First-principles data

Q: What does HSE06 hybrid DFT give for the hydrogen interstitial adjacent to phosphorus on a lattice site in diamond-cubic germanium (at the measured lattice, charge 0, C3v symmetry, local vibrational mode: the 2nd highest of 4, a bend or wag of H across its bond to Ge, 2-fold degenerate) (remark: the structure may be metastable in r2SCAN)?
A: The harmonic frequency calculated in the 64-atom host supercell with one k-point is 788 cm^-1.

Task: estimate the r²SCAN+rVV10 result for the band of the bend of OH bonded to two Hf (the highest in wavenumber of 3 such; 2 modes per cell) at the reacting site before the step O-H* + SiMe3(NMe2) → O-SiMe3* + HNMe2 on hydroxylated (001) face of monoclinic-phase HfO2 with bridge-bonded OH at an areal density of 7.6 nm⁻² (lateral cell size 1.1 nm²) (remark: such values missed their lab check in r2SCAN+rVV10).
Answer: harmonic freq. (intensity-weighted avg.) 1108 cm^-1 and ν̃_harm with H replaced by ²H 803 cm^-1

Q: What does rev-vdW-DF2 give for the band of the bend of SiH bonded to three Si (2 modes per cell) at the reacting site after the step Ge2H6(g) → Ge2H5* + H* (at neighbouring atoms of two dimers in one row (bare Si and bare Si)) on pristine Si(001)(2×1) (lateral cell size 2.4 nm²) (remark: the product may have lower forms)?
A: The harmonic freq. (intensity-weighted avg.) is 600 cm^-1.

Q: What does r²SCAN+rVV10 give for the band of the Hf-N stretch of N bonded to two C and Hf (mixed with the skeletal bend at N bonded to two C and Hf; the lower in wavenumber of 2 such; 2 modes per cell) at the reacting site before the step O-H* + O-Hf(NEtMe)3* → (O)2Hf(NEtMe)2* + HNEtMe (earlier: Hf(NEtMe)4 binds at O-H and loses NEtMe as HNEtMe) on a-SiO2 (4.1 OH/nm²) (lateral cell size 1.5 nm²) (remark: such values missed their lab check in r2SCAN+rVV10; one small patch, and a learned potential made the glass)?
A: The harmonic freq. (intensity-weighted avg.) is 515 cm^-1 and the ν̃_harm with H replaced by ²H is 464 cm^-1.

Q: What does r2SCAN meta-GGA give for hafnium at the aluminum position adjacent to carbon at the aluminum position in α-alumina (charge +2, C3 symmetry, local vibrational mode: the highest of 2, 2-fold degenerate) (remark: its lab check passed, but had no case like this)?
A: The ω_harm is 1403 cm^-1, the ω_harm (reduced displacement set for functional comparison) is 1405 cm^-1 and the vibrational frequency in the harmonic approximation with the defect's C labelled as ¹³C rather than ¹²C is 1362 cm^-1.

Q: What does PBEsol at r²SCAN's lattice give for the oxygen interstitial in zinc blende Si0.5Ge0.5 (an ordered alloy, charge 0, Cs symmetry, local vibrational mode: the 2nd highest of 2)?
A: The harmonic frequency calculated in the 64-atom host supercell with one k-point is 482 cm^-1.

Q: What does rev-vdW-DF2 give for the band of the wag of NH2 bonded to Hf and Si (one mode per cell) at the reacting site after the step N-H* + Hf(NEtMe)4 → N-Hf(NEtMe)3* + HNEtMe on β-Si3N4(0001) covered with NH2 (6.0 nm⁻²) and NH (6.0 nm⁻²) (lateral cell size 1.5 nm²) (remark: such values missed their lab check in r2SCAN+rVV10; the product may have lower forms)?
A: The harmonic vibrational wavenumber ν̃ is 821 cm^-1.

Task: estimate the PBEsol at r²SCAN's lattice result for interstitial H next to interstitial O in β-Ga2O3 (C2/m) (charge +1, at a 3-fold site of O, C1 symmetry, local vibrational mode: the highest of 4, mainly a stretch of O-H) (remark: rough, as the stretch pulls hard on its neighbours).
Answer: harmonic frequency calculated in the 80-atom host supercell with one k-point 2470 cm^-1

Q: What does r²SCAN+rVV10 give for a gain peak (mostly the antisymmetric C-H stretch of CH3 bonded to N; the lower in wavenumber of 2 such) in the infrared difference spectrum (after less before, reacting groups only, field normal to the surface, 20 cm-1 line width) of the step N-H* + Hf(NMe2)4 → N-Hf(NMe2)3* + HNMe2 on AlN(10-10) surface with each top-layer Al capped by one NH2 and each top-layer N by one H (lateral cell size 0.9 nm²) (remark: noisy force constants; the product may have lower forms)?
A: The harmonic vibrational wavenumber ν̃ is 2917 cm^-1.

Q: What does ωB97X-D3(BJ) give for gaseous CoCl2⁺ (quintet, cation of: cobalt dichloride)?
A: The vibrational wavenumber in the harmonic approximation (mode 1 out of 4, lowest first) is 24 cm^-1, the vibrational wavenumber in the harmonic approximation (mode 2 out of 4, lowest first) is 28 cm^-1, the vibrational wavenumber in the harmonic approximation (mode 3 out of 4, lowest first) is 419 cm^-1 and the vibrational wavenumber in the harmonic approximation (mode 4 out of 4, lowest first) is 598 cm^-1.

Task: estimate the r2SCAN meta-GGA result for the hydrogen interstitial adjacent to silver at the zinc position in B4 zinc oxide (charge 0, Cs symmetry, local vibrational mode: the 4th highest of 4, mostly of atoms other than the defect's H, in a phonon gap) (remark: its lab check passed, but had no case like this).
Answer: ω_harm 360 cm^-1, harmonic wavenumber with deuterium substituted for the hydrogen atom of the defect 352 cm^-1 and harmonic frequency ω with an O atom 0.98 Å away from the defect's H labeled as ¹⁸O instead of ¹⁶O 344 cm^-1

Q: What does HSE06 at r²SCAN's lattice give for a phosphorus-on-indium antisite in cubic indium phosphide (F-43m) (charge +2, Td symmetry, local vibrational mode: the highest of 2 found about its light atoms, 3-fold degenerate) (remark: further local modes may be missing)?
A: The harmonic frequency calculated in the 64-atom host supercell with one k-point is 402 cm^-1.